Calculated properties

La8Ni2Ir [C2/m] by r²SCAN => net magnetization 0.030 T, spin polarization at EF 5 %